Calculated properties

CH$_{3}$O adsorbed on O-precovered Ir(111) with 9.7 O atoms per nm², 1.03 nm² cell / rev-vdW-DF2 (remark: the layer rearranges into a higher form than its reference, and a lower one may exist; the search may have missed a lower arrangement of the layer) / shortest bond from adsorbate O to surface Ir: 1.96 Å / C-H bond length within the adsorbate: 1.10 Å / C-O bond length within the adsorbate: 1.41 Å